HgCd2 [P63/mmc], (10-10) surface
functional: r²SCAN+rVV10
E_surf: 0.62 J/m^2

BaCu2Zn9 [I41/amd], (001) surface
functional: r2SCAN
E_surf: 1.09 J/m^2

MgPdSn [R-3m], (0001) surface
functional: r2SCAN
E_surf: 0.90 J/m^2

PtSnO₃ (platinum tin oxide) [R3̄, No. 148], (0001) surface
functional: r²SCAN+rVV10
E_surf: 0.16 J/m^2

Ta-Nb-Re compound Ta₂NbRe₂ [I4/mmm, No. 139], (001) surface
functional: r2SCAN
E_surf: 3.56 J/m^2

LiCa₅BiS₂F₁₀ [I4mm, No. 107], (103) surface
functional: r2SCAN
E_surf: 0.56 J/m^2

chalcopyrite MgSiN₂ [I4̄2d, No. 122], (102) surface
functional: r²SCAN+rVV10
E_surf: 2.57 J/m^2

MnCoGe (manganese cobalt germanide) [Pnma, No. 62], (101) surface
functional: r2SCAN
E_surf: 1.44 J/m^2

Sr₂GaGeO₆ [Fm3̄m, No. 225], (211) surface
functional: r²SCAN+rVV10
E_surf: 1.20 J/m^2

V₂Mo₃H (vanadium molybdenum hydride) [I4̄m2, No. 119], (118) surface
functional: PBEsol
E_surf: 3.08 J/m^2

CsBr₂Cl₅ [P1̄, No. 2], (011) surface
functional: r²SCAN+rVV10
E_surf: 0.16 J/m^2

Cs₂AgTaTe₄ (cesium silver tantalum telluride) [C2, No. 5], (110) surface
functional: r²SCAN+rVV10
E_surf: 0.20 J/m^2

MgGa₂Se₄ (magnesium gallium selenide) [I4̄, No. 82], (211) surface
functional: r²SCAN+rVV10
E_surf: 0.67 J/m^2

GdNb₃O₆ (gadolinium niobium oxide) [P6₃22, No. 182], (112̄1) surface
functional: r2SCAN
remark: may be polar
E_surf: 1.91 J/m^2

PaB₁₂ (protactinium boride) [P6₃/mmc, No. 194], (112̄3) surface
functional: r2SCAN
E_surf: 2.52 J/m^2

CaB2C2 [I4/mcm], (103) surface
functional: r2SCAN
E_surf: 1.50 J/m^2